H₂O₂-induced oxidation in water of the Ga–As linkage in a Ga(OH)₂(H₂O)–AsH₂ cluster representing GaAs, stepwise oxidative pathway, 1 M etchant, 4 added explicit waters
functional: PBE0-D3(BJ)/SMD//B3LYP-D4
remark: this method missed its lab check; the change with temperature is unreliable; the metal has fewer neighbors than in many solids, so may react far more easily than its film; the metal may hold too few waters; ωB97M-V's barriers on metals are below measured ones
log10 of the Eyring rate per bond in s⁻¹ (80 °C, 1 mol/L of etchant): -0.4

fluorinated m-ZrO₂(-111) (18.0 F/nm²) with adsorbed SiF₄, molecular adsorption, coverage 0.75 nm⁻²
functional: r²SCAN+rVV10
remark: the surface is metastable, as it has a lower form
net Bader charge on the adsorbate: 0.01 e
vacuum level shift on adsorption: -0.21 eV

a-In–Ga–Zn–O with cation ratio In:Ga:Zn = 1:1:4, Ga atom (bonded to 5 O; 3.54 Å from the defect) at interstitial H (charge -1; as H on metal; nearest metals Ga at 1.6 Å, In at 2.2 Å, Zn at 2.5 Å, In at 3.4 Å and Ga at 3.5 Å)
functional: DFT (r2SCAN)
remark: such values missed their lab check; a learned potential made the glass; usually not the lowest form at this charge; includes a lasting rearrangement of the glass
quadrupole coupling C_Q of ⁷¹Ga: 15.2 MHz
field-gradient asymmetry η: 0.55

bcc Fe (Im-3m), Ti on Fe's site
functional: RPBE
remark: this method missed its lab check
change in formation energy at a hydrostatic volume change of -1.5%: 72 meV
change in formation energy at a hydrostatic volume change of +1.5%: -70 meV
change in formation energy at -2% biaxial strain in the (110) plane: 121 meV
change in formation energy at +2% biaxial strain in the (110) plane: -90 meV
change in formation energy at -1% strain under uniaxial stress along [100]: 15 meV
change in formation energy at +1% strain under uniaxial stress along [100]: -14 meV

a-In–Ga–Zn–O with cation ratio In:Ga:Zn = 1:3:6, O atom (neighbours Ga at 1.84 Å (which has 4 O), Ga at 1.87 Å (4 O), In at 2.09 Å (5 O)), quenched, defect-free, sample ID 2
functional: r²SCAN ΔSCF
remark: not checked against measurements; a learned potential made the glass
core-level O 1s binding-energy shift (relative to its element's mean in the defect-free film): 0.69 eV

diamond cubic Si, interstitial Ta atom (Taᵢ), charge +2, spin 3/2, about Td symmetry, nucleus: Si with 4 Si at 2.35 to 2.36 Å, 6.1 Å from the atom with the most spin, mean of 24 alike
functional: hybrid DFT (HSE06)
remark: sensitive to the k-mesh; the isotropic part lacks core polarization
isotropic ²⁹Si hyperfine coupling a: -1.73 MHz
axial ²⁹Si hyperfine coupling b (A∥ = a + 2b): -0.29 MHz

Ga(H₂PO₂)(H₂O)₅²⁺ (aq), octahedral, singlet, ligand bound by 1 O; ligand, in any protonation state: hypophosphite
functional: ωB97M-V/SMD//B3LYP-D4 with 12 explicit outer waters
total intrinsic atomic orbital charge on the outer waters: 0.68 e

a single C adatom on bare TaC(100)
functional: rev-vdW-DF2
remark: not checked against measurements
adsorption energy from the free atom (negative if bound): -6.382 eV

H interstitial near the nitrided SiO₂/4H-SiC interface on the polar (0001) and (000-1) faces, 1.0 Å into the 4H-SiC from interface 1, the Si face, (0001), of 4H-SiC against nitrided SiO2, bonded to 1 C + 1 Si at charge +1, bonded to 2 Si at charge -1
functional: HISS
remark: one site in one model; its depth differs with its charge; the same calculation in HSE06 missed its lab check
effective correlation energy U (charge 0): -0.38 eV

CH₄ adspecies on the Al termination of Al₃Ta(110)
functional: RPBE//rev-vdW-DF2
remark: the same calculation in rev-vdW-DF2 missed its lab check
adsorption energy (negative if bound): 0.05 eV

amorphous gallium zinc oxide with an atomic Ga:Zn ratio of 2:1, Zn atom (neighbours O at 1.87, 1.97, 2.01, 2.24 and 2.34 Å; nearest metal Ga at 2.84 Å; 3.97 Å from the defect) at interstitial H (charge 0; as H on metal; nearest metals Zn at 1.8 Å, Zn at 1.9 Å, Zn at 2.8 Å, Zn at 3.1 Å and Ga at 3.3 Å)
functional: LAK on r²SCAN geometries
remark: a learned potential made the glass; this form is never the stable one in HSE06
net s spin on the atom (in its PAW sphere): 0.005 electrons
net p spin on the atom (in its PAW sphere): 0.005 electrons
net d spin on the atom (in its PAW sphere): 0.011 electrons

a-In–Ga–Zn–O with cation ratio In:Ga:Zn = 10:1:1, O atom (bonded to 3 In and 1 Ga; 2.89 Å from the defect) at interstitial H (charge -1; as a hydroxyl; nearest metals Ga at 2.4 Å, In at 2.8 Å, In at 3.0 Å, In at 3.1 Å and In at 3.1 Å)
functional: DFT (r2SCAN)
remark: not checked against measurements; a learned potential made the glass; metals trap two of the electrons, and in HSE06 such forms are almost never as stable as charge +1; includes a lasting rearrangement of the glass; without the cell's charged background, about 0.2 eV higher per unit of positive charge; with the core hole its sign may differ
initial-state O 1s binding-energy shift (relative to its element's mean in the defect-free film): 0.40 eV
initial-state O 1s binding-energy shift (relative to the same atom without the defect): -0.03 eV

adsorbed Ta(NH₂)I species on the N-terminated (10-11) facet of ε-phase TaN
functional: rev-vdW-DF2
net Bader charge on the adsorbate: 0.46 e
work function change on adsorption (one adsorbate per 1.12 nm²): 0.15 eV
highest harmonic wavenumber of the adsorbate: 3416 cm-1

α-cristobalite SiO₂(101) with 4.9 single Si-OH groups per nm², reaction O-WCl4* + AlHMe2 → O-WHCl3* + AlMe2Cl (ligand swap with a co-reactant; following O-H* + WCl5 → O-WCl4* + HCl; the grafted W is bonded to one O and one OH of the surface), surface supercell of 1.63 nm²
functional: transition-state theory on HSE06-D3(BJ)//r²SCAN+rVV10
remark: not checked against measurements; the products lie above the transition state
log10 of the rate constant of crossing the barrier in s⁻¹ (from the adsorbed state, 100 °C): 10.5
log10 of the rate constant of crossing the barrier in s⁻¹ (from the adsorbed state, 200 °C): 10.9
log10 of the rate constant of crossing the barrier in s⁻¹ (from the adsorbed state, 300 °C): 11.1
log10 of the rate constant of crossing the barrier in s⁻¹ (from the adsorbed state, 400 °C): 11.3

Ge-O bond breaking by F⁻(aq) in GeO₂ modeled as a GeF₃-OGe(OH)₃ cluster, 3 additional explicit water molecules, 1 M etchant, associative mechanism
functional: ωB97M-V/C-PCM//B3LYP-D4
remark: this method missed its lab check
Gibbs energy of the fourth transition state relative to the separated reactants (Ge-O breaks, 25 °C): -65.3 kJ/mol
Gibbs energy of the product complex relative to the separated reactants (25 °C): -94.7 kJ/mol

Ru(Me-amd)2(CO)2 adsorbed on Al-terminated RuAl(100), Me-amd: N,N'-dimethylacetamidinate
functional: detailed balance with unit sticking on rev-vdW-DF2
remark: this method missed its lab check on binding energies
log10 of the desorption rate constant in s⁻¹ (200 °C): -0.9
log10 of the desorption rate constant in s⁻¹ (300 °C): 3.2
log10 of the desorption rate constant in s⁻¹ (400 °C): 6.0